{"compound": "β-Si3N4(0001) with 6.0 NH2 and 6.0 NH per nm²", "system": "etch step (*N)2(*NH)Si(SH) + H2O(g) → (*N)2Si(OH)(SH)···*NH2 (H2O adding across the Si-N back bond (to *NH)), 1.50 nm² cell", "method": "transition-state theory on RPBE//r2SCAN+rVV10", "remark": "r2SCAN+rVV10 missed its lab check on barriers", "log10 of the elementary-step rate per free surface site in s⁻¹ from the gas at p = 1 Torr and T = 25 °C": -33.0, "log10 of the elementary-step rate per free surface site in s⁻¹ from the gas at p = 1 Torr and T = 250 °C": -18.1, "log10 of the elementary-step rate per free surface site in s⁻¹ from the gas at p = 1 Torr and T = 600 °C": -10.2}
{"compound": "amorphous SiO2 with 4.1 OH per nm²", "system": "reaction O-H* + CCTBA → O-Co2(CO)6(C6H10·H)* (CCTBA = dicobalt hexacarbonyl tert-butylacetylene), 1.45 nm² cell", "method": "optB88-vdW//r2SCAN+rVV10", "remark": "r2SCAN+rVV10 missed its lab check on barriers; one patch of a glass that a learned potential made; the reference surface relaxed to a lower form; the slab has a lower form", "TS energy relative to separated reactants [eV]": 0.04}
{"compound": "low-density non-crystalline InGaZnO4 (mass density 5.53 g/cm³)", "system": "O atom (bonded to 3 In and 1 Zn; 3.23 Å from the defect) at an O vacancy (charge +2; the missing O was bonded to 2 In and 1 Zn; nearest metals In at 2.2 Å, In at 2.4 Å, Zn at 2.6 Å, Zn at 3.7 Å and Zn at 3.7 Å)", "method": "r²SCAN", "remark": "not checked against measurements; a learned potential made the glass; without the cell's charged background, about 0.2 eV higher per unit of positive charge; with the core hole its sign may differ", "initial-state contribution to the O 1s binding energy shift from the average over O atoms in the defect-free film [eV]": -0.03, "initial-state ΔBE(O 1s) vs. the same atom without the defect [eV]": 0.17}
{"compound": "decomposition of surface-bound RuF3 to surface-bound RuF2 and fluorine adatom on Ru(0001)", "method": "harmonic transition-state theory on rev-vdW-DF2", "remark": "this method missed its lab check on barriers", "log10 of the forward rate coefficient in s⁻¹ at 200 °C": 8.9, "log10 of the forward rate coefficient in s⁻¹ at 300 °C": 9.7, "log10 of the forward rate coefficient in s⁻¹ at 400 °C": 10.3, "log10 of the reverse rate coefficient in s⁻¹ per surface site at 300 °C, for unit coverages of the reacting species": 8.8}
{"compound": "Si(100)-p(2×2) (clean, buckled dimers)", "system": "band of the Si-N stretch of N bonded to two C, Hf and Si (mixed with the skeletal bend at N bonded to two C, Hf and Si; one mode per cell) at the reacting site after the step Hf(NEtMe)4 → Hf(NEtMe)3* + NEtMe*, 1.2 nm² surface cell", "method": "GGA-PBEsol", "remark": "not checked against measurements; the product may have lower forms; rough, from few k-points", "in-plane IR intensity per cell (x + y) [km/mol]": 32}
{"compound": "O vacancy (V_O) in an MIM stack of monoclinic HfO2(010) with TiN(001) electrodes, 7.5 more O atoms/nm²", "system": "distance to the outermost electrode plane 6.7 Å, interface 2, in HfO2 (monoclinic), coordination 3 Hf, sheet density 9.4×10¹³ cm⁻²", "method": "LAK", "remark": "one site in one model", "defect charge state with EF aligned to the electrode Fermi level [e]": 2, "defect-to-electrode electron transfer (Bader charge analysis)": 0.76}
{"compound": "the reaction Al(CH3)Br* → AlBr* + CH3* on Mo(110)", "method": "optB88-vdW//rev-vdW-DF2", "remark": "this method puts whole depositions too far uphill; a bond is so stretched that an adsorbate may be little more than its pieces", "energy of reaction with all species adsorbed separately [eV]": 0.15}
{"compound": "amorphous multicomponent oxide with In, Ga and Zn cations in a mole ratio of 4:2:3", "system": "O atom (bonded to 2 In, 1 Ga and 1 Zn; to 2 In, 2 Ga and 1 Zn without the defect; 2.46 Å from the defect) at an O vacancy holding one H (charge +1; as H on metal; the missing O was bonded to 2 In and 1 Ga; nearest metals Ga at 1.7 Å, In at 2.2 Å, In at 2.3 Å, Zn at 2.7 Å and Zn at 3.5 Å)", "method": "LAK on r2SCAN geometries", "remark": "such values missed their lab check; a learned potential made the glass", "¹⁷O quadrupolar coupling constant C_Q [MHz]": 2.44}
{"compound": "decomposition of surface-bound CH2CH2CHC to surface-bound CHCH2CHC and hydrogen adatom on Ir(211)", "method": "RPBE//rev-vdW-DF2", "forward activation barrier from the adsorbed reactant [eV]": 0.33}
{"compound": "amorphous multicomponent oxide with In, Ga and Zn cations in a mole ratio of 1:1:2", "system": "O atom (bonded to 2 Ga and 2 Zn; 3.57 Å from the defect) at interstitial H (charge +1; as a hydroxyl; nearest metals Zn at 2.3 Å, Zn at 2.6 Å, Zn at 2.6 Å, In at 2.7 Å and In at 2.8 Å)", "method": "r²SCAN", "remark": "not checked against measurements; a learned potential made the glass; without the cell's charged background, about 0.2 eV higher per unit of positive charge; with the core hole its sign may differ", "initial-state contribution to the O 1s binding energy shift from the average over O atoms in the defect-free film [eV]": 0.24, "initial-state ΔBE(O 1s) vs. the same atom without the defect [eV]": -0.06}
{"compound": "a shorted capacitor of polar (Pca21) Hf0.5Zr0.5O2 (001) between Mo(110) electrodes", "system": "8 cation planes thick, ordered alloy, bcc Mo strained to fit the film, abrupt single-domain model, polarization counted from cubic fluorite, with 1/2 O removed and 1/2 F added for each outermost cation at its top interface", "method": "TASK on r2SCAN+rVV10 geometries", "remark": "not checked against measurements; such voltages were far off in lab checks, mostly with the wrong sign", "built-in potential at zero displacement field (top minus bottom electron barrier) [V]": 0.00}
{"compound": "amorphous SiC:H dielectric whose H atomic fraction is 42% (represented by Si40C44H60)", "system": "one triplet O2 molecule, in the limiting constriction of one cell, whose centre lies 1.46 Å from the nearest atom of the undistorted network, shortest contact 2.11 Å for O···H", "method": "r2SCAN on r2SCAN+rVV10 geometries", "remark": "not checked against measurements; the glass is a bond-switching model; the search can miss sites where the gas takes an electron or reacts; the gas is partly an ion, which semilocal DFT favours; another electronic state may be lower", "permeation activation energy EP (maximum along the most favorable pathway through the glass, measured from the free gas) [eV]": 1.79, "diffusion energy barrier ΔE_diff (top of the easiest pathway through the glass, with the lowest-energy site as zero) [eV]": 1.43}
{"compound": "a-HfO2 with a surface OH coverage of 6.7 per nm²", "system": "reaction O-H* + HfCl4 → O-HfCl3* + HCl at a full inhibitor layer of aniline (bound by aniline + OH* → C6H6N* + H2O; 4.2 per nm²), cell footprint 1.19 nm², gas pressure set to 10 Pa", "method": "transition-state theory on HSE06-D3(BJ)//r2SCAN+rVV10", "remark": "not checked against measurements; one patch of a glass that a learned potential made; with estimated vibrations", "log10 of the site-normalised net rate (s⁻¹) at 150 °C, parallel reactions not considered": -7.5, "log10 of the site-normalised net rate (s⁻¹) at 250 °C, parallel reactions not considered": -6.5, "log10 of the site-normalised net rate (s⁻¹) at 350 °C, parallel reactions not considered": -5.8}
{"compound": "hydroxylated bixbyite In2O3(111) surface with 3.4 bridging OH/nm²", "system": "band of the bend of OH bonded to two In (3 modes per cell), 1.8 nm² surface cell", "method": "GGA-PBEsol", "remark": "not checked against measurements; rough, from few k-points", "in-plane IR intensity per cell (x + y) [km/mol]": 150}
{"compound": "an isolated pair of neutral Rh and Ta atoms", "system": "lowest electronic state found, relative to the separate atoms", "method": "scalar-relativistic PBE0", "remark": "not checked against measurements; lacks spin-orbit coupling, which matters here", "E_int at R = 1.1 Å [eV]": 131.0, "E_int at R = 1.2 Å [eV]": 78.00, "E_int at R = 1.3 Å [eV]": 45.10, "E_int at R = 1.4 Å [eV]": 24.77, "E_int at R = 1.5 Å [eV]": 12.31, "E_int at R = 1.6 Å [eV]": 4.787}
{"compound": "TiCl4 adsorbed on bare Re(0001)", "system": "coverage 0.95 per nm², intact", "method": "r2SCAN+rVV10", "remark": "this method missed its lab check", "binding energy to the surface (negative if bound) [eV]": -3.16}